DFT results

- orthorhombic La₂O₆ScY (Amm2), external pressure of 10 GPa: PBEsol lattice constant a 3.726 Å, b lattice parameter 9.040 Å, lattice parameter c 8.212 Å, ρ_calc 6.094 g/cc, average nearest-neighbor distance 2.163 Å, d_min(La–first shell) 2.308 Å
- tetragonal LaO₃Sc (I4/mcm): PBE ρ_calc 5.745 g/cc, average nearest-neighbor distance 2.159 Å, lattice constant a 5.731 Å, lattice parameter c 8.163 Å, average distance from the Sc site to its 6 nearest neighbors 2.089 Å; vs lab value: LaO3Sc (perovskite, Pnma): density = 5.786 g/cm³ (from unit-cell volume)
- rhombohedral ordered In₀.₂Ga₀.₄Al₀.₄As (R3m): PET-MAD-S 1.6 (machine-learned potential) (remark: without LO-TO splitting) ω_max(Γ) 383 1/cm
- TiReS2Te2 (P-6m2), at 1 GPa: r²SCAN+rVV10 lattice constant a 3.434 Å, lattice parameter c 12.87 Å, ρ_calc 6.991 g/cc, average nearest-neighbor distance 2.577 Å
- InN (F-43m), +1.5% uniaxial strain along [110]: PBEsol ρ_calc 6.857 g/cc, average nearest-neighbor distance 2.162 Å, d_min(In–first shell) 2.162 Å, distance from In to its farthest first-shell neighbor 2.166 Å, average transverse strain -0.492 %; vs lab value: unstrained InN (cubic, F-43m): density = 6.97 g/cm³ (X-ray)
- CsCl-type AgLi, ε_[110] = -1%, uniaxial: r²SCAN+D4 D(E) averaged from about 0.2 eV below to about 0.2 eV above EF 0.274 states/eV per atom, E_strain 0.132 meV atom⁻¹, uniaxial stress σ (positive in tension) -0.282 GPa
- tetragonal MgO₆SrTi₂ (I4mm): PBE ρ_calc 3.744 g/cc, average nearest-neighbor distance 1.943 Å, lattice constant a 5.342 Å, lattice parameter c 9.440 Å, average distance from the Mg site to its 12 nearest neighbors 2.712 Å
- CdZnSe2 (R3m), +4.5% biaxial strain in the (0001) plane: PBE (remark: doubtful: it includes the strain energy of another functional's geometry) E_strain 5.231 meV atom⁻¹